Within GGA-PBE, the (0001) surface plane of hexagonal diamond elemental tin (film thickness: 7.7 Å, termination: H) is found to have an EA of 4.58 eV.
The (010) surface plane of M'-yttrium orthotantalate [P2/c] (film thickness 16.3 Å) was studied in GGA-PBE, where its EA equals 3.51 eV.
The (11-20) surface plane of aluminium monoxycarbide [P-6m2] (film thickness 6.9 Å) was studied in GGA-PBE, where its EA equals 2.84 eV.
Within r2SCAN meta-GGA, the (010) surface plane of Pb3Se2Te [C2/c] (film thickness 13.2 Å) is found to have an EA of 3.86 eV.
In experiments on KCl (Fm-3m), the electron affinity is 0.4 eV. The (001) surface of rock-salt KCl [Fm-3m] (9.4 Å film) was studied in PBE0@PBE, where its EA equals 0.66 eV.
An isolated sheet of MoSSe was studied in GGA-PBEsol (remark: doubtful), where its EA equals 4.37 eV.
The (11-20) surface plane of GaBP2 [P3m1] (film thickness 7.0 Å) was studied in RPBE, where its EA equals 4.12 eV.
Within DFT-LDA, a (110)-oriented slab of thallous iodide (thickness of about 15 Å, with substitution of the outermost Tl by Rb) is found to have an EA of 2.95 eV.
The (11-20) surface plane of InGaAsSb [R3m] (film thickness 6.6 Å) was studied in GGA-PBEsol, where its EA equals 4.40 eV.
An isolated sheet of antimony tritelluride was studied in HSE06@PBE, where its EA equals 3.81 eV.
Measurements on SiO2 (amorphous) find an electron affinity of 0.9 eV (300 K, approximate). The (001) surface plane of alpha-cristobalite silicon dioxide [P41212] (film thickness 10.3 Å) was studied in DFT-LDA, where its EA equals 4.49 eV.
The (100) surface plane of Mg5S3Te2 [I-4m2] (film thickness 4.3 Å) was studied in HSE06 hybrid DFT, where its EA equals 2.79 eV.
The (100) surface plane of SiGe [Pmma] (film thickness: 3.9 Å, termination: H) was studied in GGA-PBEsol, where its EA equals 2.89 eV.
The (11-20) surface plane of PbGeCSi [R3m] (film thickness 3.8 Å) was studied in GGA-PBEsol, where its EA equals 4.03 eV.
Within HSE03, an isolated sheet of zirconium tin sulfide (ZrSnS4) [P2/m] (1L nanosheet) is found to have an EA of 6.16 eV.
The (100) surface of KAlF4 [I-4m2] (14.6 Å film) was studied in r2SCAN+rVV10, where its EA equals 2.07 eV.
Within HSE06 hybrid DFT, the (11-20) surface plane of cadmium zinc telluride (CdZnTe2) [P3m1] (film thickness 8.8 Å) is found to have an EA of 3.19 eV.
Within DFT-LDA, a sheet of WSeTe [P-3m1] (4 layers) is found to have an EA of 3.71 eV.
Within GGA-PBE, the (100) surface of Sc5AlN6 [C2/m] (6.7 Å film) is found to have an EA of 2.79 eV.
Within PBE+D3(BJ), the (010) surface plane of indium(II) telluride [C2/m] (film thickness 6.7 Å) is found to have an EA of 4.60 eV.
Within PBE0@PBE, an isolated sheet of BiInI2Br4 [P1] (1L nanosheet) is found to have an EA of 3.97 eV.
Experimentally, AlN (P63mc) has an electron affinity of 1.9 eV. Within GGA-PBEsol, the (11-20) surface plane of aluminium nitride (film thickness 9.3 Å) is found to have an EA of 2.92 eV.
Experimentally, ZnSe (F-43m) has an electron affinity of 4.09 eV (approximate value). The (10-10) surface plane of hexagonal zinc(II) selenide (film thickness 13.8 Å) was studied in DFT-LDA, where its EA equals 4.17 eV.
A sheet of Bi2Sb2Se3Te3 was studied in HSE03 (remark: doubtful), where its EA equals 4.71 eV.
Within GGA-PBE, the (100) surface plane of hafnium germanate [Cmmm] (film thickness 9.8 Å) is found to have an EA of 7.06 eV.
An isolated sheet of CeZrO2S2 [R3m] (1L nanosheet) was studied in SCAN (remark: doubtful), where its EA equals 6.52 eV.
Within GGA-PBEsol, the (001) surface plane of scandium indium nitride (Sc2InN3) [Immm] (film thickness 9.6 Å) is found to have an EA of 3.10 eV.
In the lab, Ta2O5 (phase not stated) shows an electron affinity of 3.3 eV. Within GGA-PBE, the (010) surface plane of tantalum(V) oxide [Cmmm] (film thickness 12.9 Å) is found to have an EA of 4.56 eV.
In experiments on GaSb (F-43m), the electron affinity is 4.06 eV (approximate value). The (11-20) surface plane of wurtzite gallium(III) antimonide (film thickness 4.3 Å) was studied in revPBE+D3(BJ), where its EA equals 3.65 eV.
Within r2SCAN+rVV10, an isolated sheet of In6Se5S [Cm] (2 layers thick) (remark: doubtful) is found to have an EA of 4.49 eV.
Within vdW-DF-cx, the (100) surface plane of titanium zirconium oxide (TiZrO4) [P-421m] (film thickness 7.2 Å) is found to have an EA of 4.80 eV.
The (110) surface plane of scandium yttrium nitride (ScYN2) [P4/mmm] (film thickness 11.7 Å) was studied in r2SCAN meta-GGA, where its EA equals 2.91 eV.